compound & symmetry & case & functional & remark & result \\
\hline
AuTaZr$_{2}$ & P4/mmm, #123 & - & r²SCAN & - & formation energy from the elements -0.27 eV/atom \\
NbS2H & R3m & - & r2SCAN+D3(BJ) & - & shear modulus (VRH average) 38.44 GPa; Young's modulus (Voigt–Reuss–Hill average) 95.11 GPa; elastic stiffness c11 242.6 GPa; elastic stiffness c12 75.16 GPa; elastic stiffness c13 9.66 GPa; elastic stiffness c33 48.31 GPa \\
HfSSe & - & 2D sheet, double layer, interlayer rotation 180°, Se at the Hf top site & PBE0@PBE & - & ionization potential 6.62 eV \\
InKS$_{2}$ & C2, #5 & - & HSE06+BSE & - & 589 nm refractive index with excitonic contributions included 2.185 \\
Co$_{4}$ZrMg & F$\bar{4}$3m, #216 & - & PET-OMat-S (machine-learned potential) & - & aggregate compressional wave velocity V$_{P}$ 5.293 km/s; transverse sound velocity v$_{t}$ of the polycrystalline aggregate 2.668 km/s; elastic Debye temperature θ$_{D}$ 375.0 K \\
AgCaSr & Cmcm, #63 & - & LDA & doubtful: it includes the strain energy of another functional's geometry & formation energy from the elements -0.12 eV/atom \\
Ti$_{2}$CdZnO$_{6}$ & R3, #146 & (1+1) SL & MACE-MPA-0+D3(BJ) (machine-learned potential) & - & formation energy from the elements -2.48 eV/atom \\
PbBa$_{8}$GeP$_{2}$ & P4/mmm, #123 & (1+1) SL & PBEsol & - & bulk modulus B 26 GPa \\
NiCoV$_{2}$Si$_{2}$ & P$\bar{3}$m1, #164 & (2+2) SL & PET-OMat-S (machine-learned potential) & - & atomic volume 12.0 Å³/atom \\
Nb$_{4}$Se$_{3}$S$_{3}$ & P$\bar{1}$, #2 & (2+2) SL & HSEsol+SOC & - & calculated bandgap energy 0.00 eV \\
tungsten digermanide (WGe$_{2}$) & I4/mmm, #139 & - & LDA & - & atomic volume 14.6 Å³/atom \\
Y$_{2}$Sr$_{2}$O$_{4}$IBr & P4mm, #99 & (1+1) SL & MACE-MPA-0 (machine-learned potential) & - & atomic volume 22.6 Å³/atom \\
CoPtNiSi₃ (cobalt platinum nickel silicide) & R3m & - & LDA & - & calculated bandgap energy 0.00 eV \\
CeSeBr & P4/nmm, #129 & - & PBEsol & - & formation energy from the elements -1.74 eV/atom \\
BeCaSbH & P3m1, #156 & - & PBEsol & - & atomic volume 16.7 Å³/atom \\
PtNi4 & I4/m & - & PBEsol+SOC & - & N(E) within ~0.4 eV of E$_{F}$ 1.532 states/eV per atom; highest spin magnetic moment among all atomic sites 0.624 μB; maximum magnitude of the site-projected orbital moment 0.106 μB \\